Simulation summary

* Ba3Ge4(010) slab [Immm], 10.0 Å film: HISS (remark: doubtful: it includes the strain energy of another functional's geometry) surface energy γ 0.75 J/m²
* Nb3SiN(110) slab [Cmcm], 12.5 Å film: r²SCAN surface energy γ 2.46 J/m²
* ordered Rb0.5K0.5BiO2(100) slab [C2], 13.1 Å film: PBEsol surface energy γ 0.41 J/m²
* GaV3C(110) slab [Cmcm], 5.7 Å film: PBEsol surface energy γ 3.05 J/m²
* NiAl5 [P4/mmm], (110) surface, 5.9 Å film: LDA (remark: doubtful: it includes the strain energy of another functional's geometry) surface energy γ 1.47 J/m²
* MoV3(010) slab [Cmcm], 4.2 Å film: HSE06 (remark: doubtful: it includes the strain energy of another functional's geometry) surface energy γ 2.81 J/m²
* SnZnO3(010) slab [Pnc2], 3.9 Å film: r²SCAN surface energy γ 1.39 J/m²
* Zn2HgTe3(11-20) slab [P3m1], 6.6 Å film: LDA (remark: doubtful: it includes the strain energy of another functional's geometry) surface energy γ 0.39 J/m²
* Sn2Pb3S5(010) slab [C2/m], 8.2 Å film: r²SCAN surface energy γ 0.18 J/m²
* NaGaAs [C2/m], (001) surface, 21.3 Å film: PET-OMAD-S (machine-learned potential) surface energy γ 0.20 J/m²
* BaCu2Sb2Se6 [P-1], (010) surface, 13.6 Å film: HSE06 surface energy γ 0.06 J/m²
* Ag3AsS4(100) slab [Pmn2_1], 7.7 Å film: MS0 (remark: doubtful: it includes the strain energy of another functional's geometry) surface energy γ 0.21 J/m²
* Sc6Al2O [Fm-3m], (111) surface, 5.1 Å film: r²SCAN surface energy γ 1.41 J/m²
* hexagonal Ta2N(11-20) slab [P-31m], 10.5 Å film: r²SCAN surface energy γ 3.42 J/m²
* Ti4MoC4 [I4/m], (001) surface, 4.3 Å film: HSE06 (remark: doubtful: it includes the strain energy of another functional's geometry) surface energy γ 1.83 J/m²
* In2IrBa(110) slab [Cmcm], 8.2 Å film: HSE06 (remark: doubtful: it includes the strain energy of another functional's geometry) surface energy γ 0.91 J/m²